{"formula": "α-cristobalite SiO2(101) with a single-silanol density of 4.9 nm⁻²", "case": "band of the O-H stretch of OH bonded to two Hf (one mode per cell) at the reacting site after the step Hf-O-H* + Hf(NMe2)4 → Hf-O-Hf(NMe2)3* + HNMe2 (earlier: HfCl4 binds at O-H and loses Cl as HCl, then H2O replaces the grafted group's Cl with OH, releasing HCl (three times)), 1.6 nm² supercell", "xc": "r2SCAN+rVV10", "remark": "such values missed their lab check in r2SCAN+rVV10; the product may have lower forms", "band position (harmonic approximation) [cm^-1]": 3832, "anharmonic wavenumber ν̃_anh (Morse approximation) [cm^-1]": 3644, "harmonic frequency of the deuterated isotopologue (D replacing H) [cm^-1]": 2791}